{"compound": "a single Pb adatom on Rh(111)", "method": "transition-state theory on r2SCAN+rVV10 with PBEsol's prefactor", "remark": "this method missed its lab check on barriers; the slab's magnetism may be an artefact", "hopping rate per path in the easiest direction at 25 °C [s⁻¹]": 2.6e+10}
{"compound": "a-In-Ga-O (cation ratio In:Ga = 1:5)", "system": "O atom (bonded to 3 Ga; 2.86 Å from the defect) at interstitial H (charge -1; as H on metal; nearest metals Ga at 1.5 Å, Ga at 2.7 Å, Ga at 2.8 Å, Ga at 2.9 Å and Ga at 3.1 Å)", "method": "DFT-r2SCAN", "remark": "such values missed their lab check; a learned potential made the glass; usually not the lowest form at this charge", "nuclear quadrupole coupling constant C_Q of ¹⁷O [MHz]": 5.48, "electric-field-gradient (EFG) asymmetry η": 0.43}
{"compound": "(0001)-oriented hexagonal La2O3 with a hydroxylated surface (OH coverage: 10.0 nm⁻²)", "system": "band of the O-H stretch of weakly hydrogen-bonded OH bonded to Hf and two La (one mode per cell) at the reacting site after the step O-HfCl3* + H2O → O-HfCl2(OH)* + HCl (earlier: HfCl4 binds at O-H and loses Cl as HCl), cell covering 1.2 square nanometres", "method": "DFT-PBEsol", "remark": "one of several forms of this termination; the product may have lower forms", "bond length averaged over the stretching bonds [angstrom]": 0.980}
{"compound": "the gas-phase protolysis RhH(CO)4 + CH3C(O)OH → Rh(CH3C(O)O)(CO)4 + H2", "method": "r2SCAN-D4//ωB97X-D3(BJ)", "remark": "the same calculation in ωB97M-V missed its lab check on transition metals' reaction enthalpies", "Δ_rH(298 K) [kJ/mol]": 44.1}
{"compound": "amorphous In-Ga-Zn oxide (In:Ga:Zn = 1:4:1)", "system": "O atom (neighbours Zn at 1.97 Å (which has 4 O), Zn at 2.00 Å (5 O), Ga at 2.06 Å (5 O), In at 2.25 Å (5 O)), defect-free, quenched sample 6, rearranged to a lower form, 1 eV broadening, energy scale calibrated to ZnO's measured peak", "method": "LAK with a full core hole on r2SCAN geometries", "remark": "such values missed their lab check; a learned potential made the glass", "oxygen K-edge photoabsorption onset (defined by σ reaching 0.25 Mb) [eV]": 532.20, "centroid energy of the O K-edge absorption spectrum between 528 and 548 eV [eV]": 538.40, "oxygen K-edge absorption peak energy (1st of 2 peaks) [eV]": 534.0, "O K-edge photoabsorption peak location (no. 2 of 2) [eV]": 537.6}
{"compound": "nitrogen on the oxygen site near the interface of a-Al2O3 on a-InGa3Zn2O8", "system": "5.2 Å into the amorphous Al2O3 from interface 1, at a site bonded to 4 Al, Fermi level at the VBM of amorphous InGa3Zn2O8, against N2 molecules and O2 molecules", "method": "HISS", "remark": "one site in one model; not checked against measurements", "E^f (q = 0) [eV]": 5.35, "E^f (q = -1) [eV]": 8.25}
{"compound": "diamond cubic Si", "space_group": "Fd-3m, no. 227", "system": "chlorine on a lattice site, q = +2, S = 1/2, no scattering by free electrons or holes", "method": "r2SCAN + T-matrix and Boltzmann transport", "remark": "this method missed its lab check on dopants that give free carriers; leaves out scattering by the defect's spin or reorientation; rough, as an atom is too loosely held to be harmonic; its structure depends on the supercell's size", "defect density threshold for 10% suppression of κ_ph at T = 300 K [cm⁻³]": 1.4e+18, "defect density threshold for 50% suppression of κ_ph at T = 300 K [cm⁻³]": 2.6e+19}
{"compound": "clean GaN(10-10) surface", "system": "Xe atom (bonded to 2 F) of intact adsorbed XeF2, areal coverage of 1.01 per square nanometer", "method": "HSE06 ΔSCF on r2SCAN+rVV10 geometries", "remark": "its lab check passed, but had no case like this; at best metastable, as a reacted form is lower; less sure, as electrons probably drifted into a level that the hole pulls down", "E_B(Xe 3d5/2) (adsorbate-free surface E_vac = 0, calibrated to one experimental line) [eV]": 676.20}